Computed values

Compound	Space group	Case	Functional	Remark	Result
reaction SiH2Cl2* → SiH2Cl* + Cl* on Si-terminated PtSi(011) (axes b < a < c) precovered with 4.4 PF3 per nm²	-	slab cell with a surface area of 1.58 nm²	RPBE//rev-vdW-DF2	the layer has a lower arrangement that the search missed; the surface itself rearranges; the layer rearranges into a higher form than its reference, and a lower one may exist; the search may have missed a lower arrangement of the layer	activation barrier from the adsorbed reactant 1.61 eV; energy of the transition state relative to the gas-phase reactant 1.71 eV; energy of the transition state less that on the clean surface, both relative to the gas 0.82 eV
SiH₃Cl(ads) → SiH₂Cl(ads) + H(ads) on WSi₂(112) (tetragonal, Si termination, O precoverage 12.9 nm⁻²)	-	slab cell with a surface area of 1.24 nm²	harmonic transition-state theory on r2SCAN+rVV10//rev-vdW-DF2	the same calculation in rev-vdW-DF2 missed its lab check on clean surfaces' barriers; the surface itself rearranges; it may split as it lands; may include a further rebuilding of the surface	log10 of the forward rate constant in s⁻¹ (200 °C) 0.1; log10 of the forward rate constant in s⁻¹ (300 °C) 2.2; log10 of the forward rate constant in s⁻¹ (400 °C) 3.7
Rh(acac)3 adsorbed on Rh(211) precovered with 5.6 NH per nm²	-	1.78 nm² cell, acac: acetylacetonate	optB88-vdW//rev-vdW-DF2	the same calculation in rev-vdW-DF2 missed its lab check on clean surfaces	adsorption energy (negative if bound) -1.69 eV
gas-phase conversion of Sc(NH₂)Cl₂ to Sc(NH₂)₂Cl via protonolysis by NH₃ with release of HCl	-	-	collision-limit rate theory on ωB97M-V//ωB97X-D3(BJ)	this method missed its lab check on rates; no saddle was found, and the real rate may be far lower; the pair may be trapped as a complex	log10 of an upper bound on the reaction probability per collision (100 °C, high-pressure limit) -14.9; log10 of an upper bound on the reaction probability per collision (200 °C, high-pressure limit) -11.7; log10 of an upper bound on the reaction probability per collision (300 °C, high-pressure limit) -9.6; log10 of an upper bound on the reaction probability per collision (400 °C, high-pressure limit) -8.1
titanium monosilicide (TiSi)	Pnma	Cu atom occupying a Si lattice site (Cu_Si), element-rich limits at μi = μi(pure element) or where a vacancy formation energy reaches zero, other compounds neglected	PBEsol on r2SCAN geometries	not checked against measurements	solution energy (Ti-rich, Cu from bulk Cu) -0.29 eV; solution energy (Si-rich, Cu from bulk Cu) 1.42 eV
In-Ga-O in the amorphous phase (In:Ga at. ratio 1:2)	-	O atom (bonded to 2 In and 1 Ga; 3.81 Å from the defect) at interstitial H (charge -1; as a hydroxyl; nearest metals Ga at 2.3 Å, Ga at 2.5 Å, In at 2.5 Å, Ga at 2.9 Å and In at 3.0 Å)	DFT (r2SCAN)	such values missed their lab check; a learned potential made the glass; metals trap two of the electrons, and in HSE06 such forms are almost never as stable as charge +1; includes a lasting rearrangement of the glass	quadrupole coupling C_Q of ¹⁷O 3.77 MHz; field-gradient asymmetry η 0.72
β-trisilicon tetranitride	P6₃/m	Ir atom occupying a Si lattice site (Ir_Si), charge 0, spin 1/2, about Cs symmetry, nucleus: N with 2 Si at 1.69 to 1.71 Å and 1 Ir at 1.97 Å, 1.97 Å from the atom with the most spin, mean of 2 alike	r2SCAN on HSE06 geometries	in a test radical the isotropic part was over 25% off the all-electron value	isotropic ¹⁴N hyperfine coupling a 7.84 MHz; axial ¹⁴N hyperfine coupling b (A∥ = a + 2b) 5.48 MHz
Ta	Im-3m	kink in the step along [001] on the (110) surface, unreconstructed, from the vicinal (14 7 -1) surface with kinks 11.5 Å apart and terraces 7.0 Å wide, for the Ta atom with 7 neighbours within 3.41 Å	DFT (PBEsol)	-	outward displacement from the bulk site (normal to the vicinal surface) -0.30 Å; mean change in its bond lengths from the bulk -4.8 %; centre of its occupied d states (relative to the Fermi level) -1.53 eV